DFT-HSE06 run on MgNi2O4 (space group I41/amd), Mg-site Ca (Ca_{Mg}), 1 out of 4 (remark: doubtful: it includes the strain energy of another functional's geometry) finished: substitution energy E_sub = 0.17 eV